Compound & Space group & Theory & Result \\
\hline
Gd3NbO7 & C2221 & r2SCAN & largest local spin moment inside an integration sphere 6.87 Bohr magnetons; average spin splitting in the highest 1 eV of occupied states 0.012 eV; mean spin-splitting energy over the first 1 eV of the unoccupied bands 0.006 eV; energy by which the best altermagnetic configuration is favored over the best non-altermagnetic one 0.1 meV per magnetic atom \\
Cs2Li2PuTe4 & C2/m & r2SCAN+rVV10 & largest local spin moment inside an integration sphere 4.57 Bohr magnetons \\